Calculated properties

We ran Boltzmann equation in the hybrid HSE06, with K's mass set to 107.9 on KAgV$_{2}$Te$_{2}$O$_{12}$ (Cc, monoclinic) (temperature: 300, mass of: K, mass: 107.9) and found that its ⟨κ$_{l}$⟩ (300 K, BTE, HSE06, one element assigned a different mass) is 1.22 W/m·K, its lattice thermal conductivity along the most conductive direction at room temperature from the Boltzmann transport equation (HSE06, atomic mass of one element changed) is 1.33 W/m·K, its lattice thermal conductivity along the least conductive direction at room temperature (BTE, HSE06, atomic mass of one element changed) is 1.07 W/m·K, its HSE06 BTE anisotropy factor of κ$_{lat}$ (max/min over directions) at room temperature with the mass of one atomic species changed is 1.24, its isotopically pure κ$_{lat}$ at room temperature (orientational average, phonon BTE, HSE06, mass substitution on one element) is 1.23 W/m·K and its mean relative phonon linewidth at room temperature (BTE, HSE06, one element's mass changed) is 4.25 %.
When Rb$_{2}$Si$_{4}$O$_{9}$ (P$\bar{1}$, triclinic) (temperature: 300, mass of: Rb, mass: 223.0) is calculated with Boltzmann equation in the hybrid HSE06, with Rb's mass set to 223, the ⟨κ$_{l}$⟩ (300 K, BTE, HSE06, one element assigned a different mass) is 1.31 W/m·K, the lattice thermal conductivity along the most conductive direction at room temperature from the Boltzmann transport equation (HSE06, atomic mass of one element changed) is 2.14 W/m·K, the lattice thermal conductivity along the least conductive direction at room temperature (BTE, HSE06, atomic mass of one element changed) is 0.51 W/m·K, the HSE06 BTE anisotropy factor of κ$_{lat}$ (max/min over directions) at room temperature with the mass of one atomic species changed is 4.22, the isotopically pure κ$_{lat}$ at room temperature (orientational average, phonon BTE, HSE06, mass substitution on one element) is 1.32 W/m·K and the mean relative phonon linewidth at room temperature (BTE, HSE06, one element's mass changed) is 6.49 %.
When ZnSc$_{2}$S$_{4}$ (Fd$\bar{3}$m, cubic) (temperature: 300, mass of: Zn, mass: 24.3) is calculated with Boltzmann equation in the hybrid HSE06, with Zn's mass set to 24.3, the ⟨κ$_{l}$⟩ (300 K, BTE, HSE06, one element assigned a different mass) is 10.43 W/m·K, the lattice thermal conductivity along the most conductive direction at room temperature from the Boltzmann transport equation (HSE06, atomic mass of one element changed) is 10.43 W/m·K, the lattice thermal conductivity along the least conductive direction at room temperature (BTE, HSE06, atomic mass of one element changed) is 10.43 W/m·K, the HSE06 BTE anisotropy factor of κ$_{lat}$ (max/min over directions) at room temperature with the mass of one atomic species changed is 1.00, the isotopically pure κ$_{lat}$ at room temperature (orientational average, phonon BTE, HSE06, mass substitution on one element) is 10.52 W/m·K and the mean relative phonon linewidth at room temperature (BTE, HSE06, one element's mass changed) is 1.15 %.
We ran Boltzmann equation in the hybrid HSE06, with Sn's mass set to 178.5 on HfSnO$_{4}$ (Cmmm, orthorhombic) (temperature: 300, grain: 20, mass of: Sn, mass: 178.5) and found that its ⟨κ$_{l}$⟩ (300 K, BTE, HSE06, one element assigned a different mass) is 34.85 W/m·K, its lattice thermal conductivity along the most conductive direction at room temperature from the Boltzmann transport equation (HSE06, atomic mass of one element changed) is 48.15 W/m·K, its lattice thermal conductivity along the least conductive direction at room temperature (BTE, HSE06, atomic mass of one element changed) is 27.86 W/m·K, its HSE06 BTE anisotropy factor of κ$_{lat}$ (max/min over directions) at room temperature with the mass of one atomic species changed is 1.73, its isotopically pure κ$_{lat}$ at room temperature (orientational average, phonon BTE, HSE06, mass substitution on one element) is 35.95 W/m·K and its mean relative phonon linewidth at room temperature (BTE, HSE06, one element's mass changed) is 1.03 %.
When AuGaO2 (P63/mmc) (temperature: 300, mass of: Au, mass: 63.5) is calculated with Boltzmann equation in the hybrid HSE06, with Au's mass set to 63.5, the ⟨κ$_{l}$⟩ (300 K, BTE, HSE06, one element assigned a different mass) is 25.40 W/m·K, the lattice thermal conductivity along the most conductive direction at room temperature from the Boltzmann transport equation (HSE06, atomic mass of one element changed) is 32.33 W/m·K, the lattice thermal conductivity along the least conductive direction at room temperature (BTE, HSE06, atomic mass of one element changed) is 21.94 W/m·K, the HSE06 BTE anisotropy factor of κ$_{lat}$ (max/min over directions) at room temperature with the mass of one atomic species changed is 1.47, the isotopically pure κ$_{lat}$ at room temperature (orientational average, phonon BTE, HSE06, mass substitution on one element) is 25.61 W/m·K and the mean relative phonon linewidth at room temperature (BTE, HSE06, one element's mass changed) is 1.56 %.
We ran Boltzmann equation in the hybrid HSE06, with W's mass set to 127.6 on Be$_{4}$WO$_{7}$ (F$\bar{4}$3m, cubic) (temperature: 300, mass of: W, mass: 127.6) and found that its ⟨κ$_{l}$⟩ (300 K, BTE, HSE06, one element assigned a different mass) is 44.78 W/m·K, its lattice thermal conductivity along the most conductive direction at room temperature from the Boltzmann transport equation (HSE06, atomic mass of one element changed) is 44.78 W/m·K, its lattice thermal conductivity along the least conductive direction at room temperature (BTE, HSE06, atomic mass of one element changed) is 44.78 W/m·K, its HSE06 BTE anisotropy factor of κ$_{lat}$ (max/min over directions) at room temperature with the mass of one atomic species changed is 1.00, its isotopically pure κ$_{lat}$ at room temperature (orientational average, phonon BTE, HSE06, mass substitution on one element) is 45.66 W/m·K and its mean relative phonon linewidth at room temperature (BTE, HSE06, one element's mass changed) is 0.60 %.
We ran Boltzmann equation in the hybrid HSE06, with Si's mass set to 72.6 on SnGe$_{4}$Si$_{2}$ (P$\bar{1}$, triclinic) (temperature: 300, mass of: Si, mass: 72.6) and found that its ⟨κ$_{l}$⟩ (300 K, BTE, HSE06, one element assigned a different mass) is 25.85 W/m·K, its lattice thermal conductivity along the most conductive direction at room temperature from the Boltzmann transport equation (HSE06, atomic mass of one element changed) is 26.84 W/m·K, its lattice thermal conductivity along the least conductive direction at room temperature (BTE, HSE06, atomic mass of one element changed) is 25.32 W/m·K, its HSE06 BTE anisotropy factor of κ$_{lat}$ (max/min over directions) at room temperature with the mass of one atomic species changed is 1.06, its isotopically pure κ$_{lat}$ at room temperature (orientational average, phonon BTE, HSE06, mass substitution on one element) is 27.23 W/m·K and its mean relative phonon linewidth at room temperature (BTE, HSE06, one element's mass changed) is 0.43 %.
We ran Boltzmann equation in the hybrid HSE06, with Hg's mass set to 260 on SrHgHfZrO$_{6}$ (Pc, monoclinic) (temperature: 300, mass of: Hg, mass: 260.0) and found that its ⟨κ$_{l}$⟩ (300 K, BTE, HSE06, one element assigned a different mass) is 1.96 W/m·K, its lattice thermal conductivity along the most conductive direction at room temperature from the Boltzmann transport equation (HSE06, atomic mass of one element changed) is 2.07 W/m·K, its lattice thermal conductivity along the least conductive direction at room temperature (BTE, HSE06, atomic mass of one element changed) is 1.75 W/m·K, its HSE06 BTE anisotropy factor of κ$_{lat}$ (max/min over directions) at room temperature with the mass of one atomic species changed is 1.18, its isotopically pure κ$_{lat}$ at room temperature (orientational average, phonon BTE, HSE06, mass substitution on one element) is 1.96 W/m·K and its mean relative phonon linewidth at room temperature (BTE, HSE06, one element's mass changed) is 3.27 %.
We ran Boltzmann equation in the hybrid HSE06, with Ge's mass set to 121.8 on ZnGeTeO$_{6}$ (P4$_{2}$nm, tetragonal) (temperature: 300, mass of: Ge, mass: 121.8) and found that its ⟨κ$_{l}$⟩ (300 K, BTE, HSE06, one element assigned a different mass) is 16.13 W/m·K, its lattice thermal conductivity along the most conductive direction at room temperature from the Boltzmann transport equation (HSE06, atomic mass of one element changed) is 16.73 W/m·K, its lattice thermal conductivity along the least conductive direction at room temperature (BTE, HSE06, atomic mass of one element changed) is 15.84 W/m·K, its HSE06 BTE anisotropy factor of κ$_{lat}$ (max/min over directions) at room temperature with the mass of one atomic species changed is 1.06, its isotopically pure κ$_{lat}$ at room temperature (orientational average, phonon BTE, HSE06, mass substitution on one element) is 16.69 W/m·K and its mean relative phonon linewidth at room temperature (BTE, HSE06, one element's mass changed) is 1.25 %.
We ran Boltzmann equation in the hybrid HSE06, with S's mass set to 79 on Be2SeS (P-4m2) (temperature: 300, grain: 20, mass of: S, mass: 79.0) and found that its ⟨κ$_{l}$⟩ (300 K, BTE, HSE06, one element assigned a different mass) is 117.54 W/m·K, its lattice thermal conductivity along the most conductive direction at room temperature from the Boltzmann transport equation (HSE06, atomic mass of one element changed) is 119.69 W/m·K, its lattice thermal conductivity along the least conductive direction at room temperature (BTE, HSE06, atomic mass of one element changed) is 113.25 W/m·K, its HSE06 BTE anisotropy factor of κ$_{lat}$ (max/min over directions) at room temperature with the mass of one atomic species changed is 1.06, its isotopically pure κ$_{lat}$ at room temperature (orientational average, phonon BTE, HSE06, mass substitution on one element) is 228.35 W/m·K and its mean relative phonon linewidth at room temperature (BTE, HSE06, one element's mass changed) is 0.19 %.
When chalcopyrite TlAgS$_{2}$ (temperature: 300, mass of: Tl, mass: 55.9) is calculated with Boltzmann equation in the hybrid HSE06, with Tl's mass set to 55.9, the ⟨κ$_{l}$⟩ (300 K, BTE, HSE06, one element assigned a different mass) is 1.45 W/m·K, the lattice thermal conductivity along the most conductive direction at room temperature from the Boltzmann transport equation (HSE06, atomic mass of one element changed) is 1.62 W/m·K, the lattice thermal conductivity along the least conductive direction at room temperature (BTE, HSE06, atomic mass of one element changed) is 1.37 W/m·K, the HSE06 BTE anisotropy factor of κ$_{lat}$ (max/min over directions) at room temperature with the mass of one atomic species changed is 1.18, the isotopically pure κ$_{lat}$ at room temperature (orientational average, phonon BTE, HSE06, mass substitution on one element) is 1.46 W/m·K and the mean relative phonon linewidth at room temperature (BTE, HSE06, one element's mass changed) is 3.80 %.
We ran Boltzmann equation in the hybrid HSE06, with Hg's mass set to 65.4 on HgBeSe$_{2}$ (I$\bar{4}$2d, tetragonal) (temperature: 300, mass of: Hg, mass: 65.4) and found that its ⟨κ$_{l}$⟩ (300 K, BTE, HSE06, one element assigned a different mass) is 4.02 W/m·K, its lattice thermal conductivity along the most conductive direction at room temperature from the Boltzmann transport equation (HSE06, atomic mass of one element changed) is 4.20 W/m·K, its lattice thermal conductivity along the least conductive direction at room temperature (BTE, HSE06, atomic mass of one element changed) is 3.68 W/m·K, its HSE06 BTE anisotropy factor of κ$_{lat}$ (max/min over directions) at room temperature with the mass of one atomic species changed is 1.14, its isotopically pure κ$_{lat}$ at room temperature (orientational average, phonon BTE, HSE06, mass substitution on one element) is 4.06 W/m·K and its mean relative phonon linewidth at room temperature (BTE, HSE06, one element's mass changed) is 2.05 %.
When SnGeO$_{4}$ (Cmmm, orthorhombic) (temperature: 300, grain: 20, mass of: Ge, mass: 118.7) is calculated with Boltzmann equation in the hybrid HSE06, with Ge's mass set to 118.7, the ⟨κ$_{l}$⟩ (300 K, BTE, HSE06, one element assigned a different mass) is 31.52 W/m·K, the lattice thermal conductivity along the most conductive direction at room temperature from the Boltzmann transport equation (HSE06, atomic mass of one element changed) is 36.96 W/m·K, the lattice thermal conductivity along the least conductive direction at room temperature (BTE, HSE06, atomic mass of one element changed) is 26.57 W/m·K, the HSE06 BTE anisotropy factor of κ$_{lat}$ (max/min over directions) at room temperature with the mass of one atomic species changed is 1.39, the isotopically pure κ$_{lat}$ at room temperature (orientational average, phonon BTE, HSE06, mass substitution on one element) is 32.93 W/m·K and the mean relative phonon linewidth at room temperature (BTE, HSE06, one element's mass changed) is 1.12 %.
When Y$_{3}$ScO$_{6}$ (Ia$\bar{3}$, cubic) (temperature: 300, mass of: Sc, mass: 88.9) is calculated with Boltzmann equation in the hybrid HSE06, with Sc's mass set to 88.9, the ⟨κ$_{l}$⟩ (300 K, BTE, HSE06, one element assigned a different mass) is 8.35 W/m·K, the lattice thermal conductivity along the most conductive direction at room temperature from the Boltzmann transport equation (HSE06, atomic mass of one element changed) is 8.35 W/m·K, the lattice thermal conductivity along the least conductive direction at room temperature (BTE, HSE06, atomic mass of one element changed) is 8.35 W/m·K, the HSE06 BTE anisotropy factor of κ$_{lat}$ (max/min over directions) at room temperature with the mass of one atomic species changed is 1.00, the isotopically pure κ$_{lat}$ at room temperature (orientational average, phonon BTE, HSE06, mass substitution on one element) is 8.36 W/m·K and the mean relative phonon linewidth at room temperature (BTE, HSE06, one element's mass changed) is 1.90 %.
We ran Boltzmann equation in the hybrid HSE06, with Sc's mass set to 69.7 on ScGaO$_{3}$ (C2/m, monoclinic) (temperature: 300, mass of: Sc, mass: 69.7) and found that its ⟨κ$_{l}$⟩ (300 K, BTE, HSE06, one element assigned a different mass) is 21.74 W/m·K, its lattice thermal conductivity along the most conductive direction at room temperature from the Boltzmann transport equation (HSE06, atomic mass of one element changed) is 31.74 W/m·K, its lattice thermal conductivity along the least conductive direction at room temperature (BTE, HSE06, atomic mass of one element changed) is 15.18 W/m·K, its HSE06 BTE anisotropy factor of κ$_{lat}$ (max/min over directions) at room temperature with the mass of one atomic species changed is 2.09, its isotopically pure κ$_{lat}$ at room temperature (orientational average, phonon BTE, HSE06, mass substitution on one element) is 21.89 W/m·K and its mean relative phonon linewidth at room temperature (BTE, HSE06, one element's mass changed) is 1.08 %.
We ran Boltzmann equation in the hybrid HSE06, with Ba's mass set to 40 on Ba2ScSbO6 (Fm-3m) (temperature: 300, mass of: Ba, mass: 40.0) and found that its ⟨κ$_{l}$⟩ (300 K, BTE, HSE06, one element assigned a different mass) is 11.21 W/m·K, its lattice thermal conductivity along the most conductive direction at room temperature from the Boltzmann transport equation (HSE06, atomic mass of one element changed) is 11.21 W/m·K, its lattice thermal conductivity along the least conductive direction at room temperature (BTE, HSE06, atomic mass of one element changed) is 11.21 W/m·K, its HSE06 BTE anisotropy factor of κ$_{lat}$ (max/min over directions) at room temperature with the mass of one atomic species changed is 1.00, its isotopically pure κ$_{lat}$ at room temperature (orientational average, phonon BTE, HSE06, mass substitution on one element) is 11.24 W/m·K and its mean relative phonon linewidth at room temperature (BTE, HSE06, one element's mass changed) is 1.35 %.
We ran Boltzmann equation in the hybrid HSE06, with Ge's mass set to 118.7 on wurtzite-derived MgGeN$_{2}$ (temperature: 300, mass of: Ge, mass: 118.7) and found that its ⟨κ$_{l}$⟩ (300 K, BTE, HSE06, one element assigned a different mass) is 59.08 W/m·K, its lattice thermal conductivity along the most conductive direction at room temperature from the Boltzmann transport equation (HSE06, atomic mass of one element changed) is 62.62 W/m·K, its lattice thermal conductivity along the least conductive direction at room temperature (BTE, HSE06, atomic mass of one element changed) is 57.07 W/m·K, its HSE06 BTE anisotropy factor of κ$_{lat}$ (max/min over directions) at room temperature with the mass of one atomic species changed is 1.10, its isotopically pure κ$_{lat}$ at room temperature (orientational average, phonon BTE, HSE06, mass substitution on one element) is 66.67 W/m·K and its mean relative phonon linewidth at room temperature (BTE, HSE06, one element's mass changed) is 0.41 %.
We ran Boltzmann equation in the hybrid HSE06, with Ga's mass set to 27 on monoclinic GaAlO3 (C2/m) (temperature: 300, grain: 20, mass of: Ga, mass: 27.0) and found that its ⟨κ$_{l}$⟩ (300 K, BTE, HSE06, one element assigned a different mass) is 29.86 W/m·K, its lattice thermal conductivity along the most conductive direction at room temperature from the Boltzmann transport equation (HSE06, atomic mass of one element changed) is 37.58 W/m·K, its lattice thermal conductivity along the least conductive direction at room temperature (BTE, HSE06, atomic mass of one element changed) is 23.12 W/m·K, its HSE06 BTE anisotropy factor of κ$_{lat}$ (max/min over directions) at room temperature with the mass of one atomic species changed is 1.63, its isotopically pure κ$_{lat}$ at room temperature (orientational average, phonon BTE, HSE06, mass substitution on one element) is 30.02 W/m·K and its mean relative phonon linewidth at room temperature (BTE, HSE06, one element's mass changed) is 0.86 %.
We ran Boltzmann equation in the hybrid HSE06, with Zn's mass set to 24.3 on MgZnSn$_{3}$O$_{8}$ (P6$_{3}$mc, hexagonal) (temperature: 300, mass of: Zn, mass: 24.3) and found that its ⟨κ$_{l}$⟩ (300 K, BTE, HSE06, one element assigned a different mass) is 13.19 W/m·K, its lattice thermal conductivity along the most conductive direction at room temperature from the Boltzmann transport equation (HSE06, atomic mass of one element changed) is 15.80 W/m·K, its lattice thermal conductivity along the least conductive direction at room temperature (BTE, HSE06, atomic mass of one element changed) is 7.97 W/m·K, its HSE06 BTE anisotropy factor of κ$_{lat}$ (max/min over directions) at room temperature with the mass of one atomic species changed is 1.98, its isotopically pure κ$_{lat}$ at room temperature (orientational average, phonon BTE, HSE06, mass substitution on one element) is 13.62 W/m·K and its mean relative phonon linewidth at room temperature (BTE, HSE06, one element's mass changed) is 1.31 %.
When Zr$_{2}$Ta$_{2}$O$_{9}$ (Amm2, orthorhombic) (temperature: 300, mass of: Zr, mass: 178.5) is calculated with Boltzmann equation in the hybrid HSE06, with Zr's mass set to 178.5, the ⟨κ$_{l}$⟩ (300 K, BTE, HSE06, one element assigned a different mass) is 8.59 W/m·K, the lattice thermal conductivity along the most conductive direction at room temperature from the Boltzmann transport equation (HSE06, atomic mass of one element changed) is 12.29 W/m·K, the lattice thermal conductivity along the least conductive direction at room temperature (BTE, HSE06, atomic mass of one element changed) is 3.80 W/m·K, the HSE06 BTE anisotropy factor of κ$_{lat}$ (max/min over directions) at room temperature with the mass of one atomic species changed is 3.23, the isotopically pure κ$_{lat}$ at room temperature (orientational average, phonon BTE, HSE06, mass substitution on one element) is 8.64 W/m·K and the mean relative phonon linewidth at room temperature (BTE, HSE06, one element's mass changed) is 2.17 %.
When MgNiO$_{2}$ (R$\bar{3}$m, rhombohedral) (temperature: 300, grain: 20, mass of: Mg, mass: 58.7) is calculated with Boltzmann equation in the hybrid HSE06, with Mg's mass set to 58.7 (remark: without scattering by spins), the ⟨κ$_{l}$⟩ (300 K, BTE, HSE06, one element assigned a different mass) is 24.47 W/m·K, the lattice thermal conductivity along the most conductive direction at room temperature from the Boltzmann transport equation (HSE06, atomic mass of one element changed) is 24.98 W/m·K, the lattice thermal conductivity along the least conductive direction at room temperature (BTE, HSE06, atomic mass of one element changed) is 24.22 W/m·K, the HSE06 BTE anisotropy factor of κ$_{lat}$ (max/min over directions) at room temperature with the mass of one atomic species changed is 1.03, the isotopically pure κ$_{lat}$ at room temperature (orientational average, phonon BTE, HSE06, mass substitution on one element) is 25.44 W/m·K and the a-axis lattice thermal conductivity at room temperature (BTE, HSE06, atomic mass of one element modified) is 24.22 W/m·K.
We ran Boltzmann equation in the hybrid HSE06, with Ca's mass set to 87.6 on post-perovskite CaPtO$_{3}$ (temperature: 300, mass of: Ca, mass: 87.6) and found that its ⟨κ$_{l}$⟩ (300 K, BTE, HSE06, one element assigned a different mass) is 24.75 W/m·K, its lattice thermal conductivity along the most conductive direction at room temperature from the Boltzmann transport equation (HSE06, atomic mass of one element changed) is 43.00 W/m·K, its lattice thermal conductivity along the least conductive direction at room temperature (BTE, HSE06, atomic mass of one element changed) is 10.66 W/m·K, its HSE06 BTE anisotropy factor of κ$_{lat}$ (max/min over directions) at room temperature with the mass of one atomic species changed is 4.04, its isotopically pure κ$_{lat}$ at room temperature (orientational average, phonon BTE, HSE06, mass substitution on one element) is 25.70 W/m·K and its mean relative phonon linewidth at room temperature (BTE, HSE06, one element's mass changed) is 0.73 %.
When rock-salt NiO (temperature: 300, mass of: O, mass: 4.0) is calculated with Boltzmann equation in the hybrid HSE06, with O's mass set to 4 (remark: without scattering by spins), the ⟨κ$_{l}$⟩ (300 K, BTE, HSE06, one element assigned a different mass) is 84.67 W/m·K, the lattice thermal conductivity along the most conductive direction at room temperature from the Boltzmann transport equation (HSE06, atomic mass of one element changed) is 84.67 W/m·K, the lattice thermal conductivity along the least conductive direction at room temperature (BTE, HSE06, atomic mass of one element changed) is 84.67 W/m·K, the HSE06 BTE anisotropy factor of κ$_{lat}$ (max/min over directions) at room temperature with the mass of one atomic species changed is 1.00, the isotopically pure κ$_{lat}$ at room temperature (orientational average, phonon BTE, HSE06, mass substitution on one element) is 114.84 W/m·K and the a-axis lattice thermal conductivity at room temperature (BTE, HSE06, atomic mass of one element modified) is 84.67 W/m·K.
We ran Boltzmann equation in the hybrid HSE06, with Mg's mass set to 4 on MgGa$_{2}$N$_{2}$ (R$\bar{3}$m, rhombohedral) (temperature: 300, mass of: Mg, mass: 4.0) and found that its ⟨κ$_{l}$⟩ (300 K, BTE, HSE06, one element assigned a different mass) is 34.84 W/m·K, its lattice thermal conductivity along the most conductive direction at room temperature from the Boltzmann transport equation (HSE06, atomic mass of one element changed) is 35.87 W/m·K, its lattice thermal conductivity along the least conductive direction at room temperature (BTE, HSE06, atomic mass of one element changed) is 34.32 W/m·K, its HSE06 BTE anisotropy factor of κ$_{lat}$ (max/min over directions) at room temperature with the mass of one atomic species changed is 1.05, its isotopically pure κ$_{lat}$ at room temperature (orientational average, phonon BTE, HSE06, mass substitution on one element) is 36.55 W/m·K and its mean relative phonon linewidth at room temperature (BTE, HSE06, one element's mass changed) is 1.29 %.
When CuBe$_{2}$BS$_{4}$ (I$\bar{4}$2m, tetragonal) (temperature: 300, mass of: S, mass: 79.0) is calculated with Boltzmann equation in the hybrid HSE06, with S's mass set to 79, the ⟨κ$_{l}$⟩ (300 K, BTE, HSE06, one element assigned a different mass) is 23.00 W/m·K, the lattice thermal conductivity along the most conductive direction at room temperature from the Boltzmann transport equation (HSE06, atomic mass of one element changed) is 23.78 W/m·K, the lattice thermal conductivity along the least conductive direction at room temperature (BTE, HSE06, atomic mass of one element changed) is 22.61 W/m·K, the HSE06 BTE anisotropy factor of κ$_{lat}$ (max/min over directions) at room temperature with the mass of one atomic species changed is 1.05, the isotopically pure κ$_{lat}$ at room temperature (orientational average, phonon BTE, HSE06, mass substitution on one element) is 24.15 W/m·K and the mean relative phonon linewidth at room temperature (BTE, HSE06, one element's mass changed) is 0.55 %.
We ran Boltzmann equation in the hybrid HSE06, with Si's mass set to 72.6 on BeSiO$_{3}$ (Aem2, orthorhombic) (temperature: 300, grain: 20, mass of: Si, mass: 72.6) and found that its ⟨κ$_{l}$⟩ (300 K, BTE, HSE06, one element assigned a different mass) is 34.33 W/m·K, its lattice thermal conductivity along the most conductive direction at room temperature from the Boltzmann transport equation (HSE06, atomic mass of one element changed) is 42.24 W/m·K, its lattice thermal conductivity along the least conductive direction at room temperature (BTE, HSE06, atomic mass of one element changed) is 28.22 W/m·K, its HSE06 BTE anisotropy factor of κ$_{lat}$ (max/min over directions) at room temperature with the mass of one atomic species changed is 1.50, its isotopically pure κ$_{lat}$ at room temperature (orientational average, phonon BTE, HSE06, mass substitution on one element) is 34.67 W/m·K and its mean relative phonon linewidth at room temperature (BTE, HSE06, one element's mass changed) is 0.85 %.
When SnGeSi2 (I-42d) (temperature: 300, mass of: Si, mass: 72.6) is calculated with Boltzmann equation in the hybrid HSE06, with Si's mass set to 72.6, the ⟨κ$_{l}$⟩ (300 K, BTE, HSE06, one element assigned a different mass) is 34.64 W/m·K, the lattice thermal conductivity along the most conductive direction at room temperature from the Boltzmann transport equation (HSE06, atomic mass of one element changed) is 35.68 W/m·K, the lattice thermal conductivity along the least conductive direction at room temperature (BTE, HSE06, atomic mass of one element changed) is 32.55 W/m·K, the HSE06 BTE anisotropy factor of κ$_{lat}$ (max/min over directions) at room temperature with the mass of one atomic species changed is 1.10, the isotopically pure κ$_{lat}$ at room temperature (orientational average, phonon BTE, HSE06, mass substitution on one element) is 36.78 W/m·K and the mean relative phonon linewidth at room temperature (BTE, HSE06, one element's mass changed) is 0.40 %.